Simulation summary

transition state for the gas-phase protolysis reaction Rh(CH₂CHCH₂)(CO)₂ + HI → RhI(CO)₂ + CH₃CHCH₂, 2-step reaction in the singlet state, step 1; ωB97X-D3(BJ); Rh-C distance (bond that the reaction breaks): 2.13 Å; Rh-C Mayer bond order (bond that the reaction breaks): 1.84; H-I distance (bond that the reaction breaks): 1.87 Å; H-I Mayer bond order (bond that the reaction breaks): 0.48; Rh-I distance (bond that the reaction forms): 2.76 Å; Rh-I Mayer bond order (bond that the reaction forms): 0.57